We ran rev-vdW-DF2 on the dissociation step *RhCl(CO) → *RhCl + *CO on N/Rh(111) with 6.0 N atoms per nm² already on the surface (1.01 nm² cell) (remark: this method missed its lab check on clean surfaces' barriers; the layer has a lower arrangement that the search missed; the barrier may be too high, as the path starts above the reactants' lowest state; the layer rearranges into a higher form than its reference, and a lower one may exist) and found that its activation barrier relative to the adsorbed reactant is 0.72 eV, its E_TS − E(separately adsorbed products) is 0.77 eV and its coverage-induced shift of the transition-state energy from its clean-surface value, both relative to the gas phase is 0.93 eV.